Calculated properties

Cu2HgSiTeS3 in Cm, no. 8
functional: GW (G0W0@r²SCAN)
calculated minimum direct band gap: 1.19 eV
calculated Eg^SOC: 1.17 eV
calculated Eg^dir (with SOC): 1.17 eV